We ran PBEsol on HSE06 geometries on a Ga–N defect pair (Ga_Al–Nᵢ) in 2H-AlN (charge +2, spin 1/2, about C1 symmetry, nucleus: N with 4 Al at 1.85 to 1.91 Å, 2.85 Å from the atom with the most spin) and found that its isotropic hyperfine parameter A_iso of ¹⁴N is 4.45 MHz, its ¹⁴N anisotropic hyperfine constant b (A∥ = a + 2b) is 1.65 MHz, its ¹⁴N nuclear quadrupole coupling constant is 0.28 MHz and its integrated spin magnetization in the atom's Voronoi volume is 0.030 electrons.